{"formula": "NaLiNb2N4", "sg": "P2/m", "xc": "SCAN", "ΔE_mix vs. R-3m NaNbN2 and R-3m LiNbN2 [meV per atom]": 20.90}